Calculated properties

PBEsol predicts that the Σ = 5 (310) symmetric tilt boundary about [001] in fcc copper decorated with substitutional gold (one Au atom per 0.20 nm² of boundary, pulled along its normal at 0 K with the lateral lattice held, 40-site bicrystal 3.6 Å across at its narrowest with boundaries 12 Å apart, strain counted from the clean bicrystal's length, tension positive) has a normal stress σ at a strain of 18% of 18.2 GPa and a normal stress σ at a strain of 19.5% of 18.7 GPa.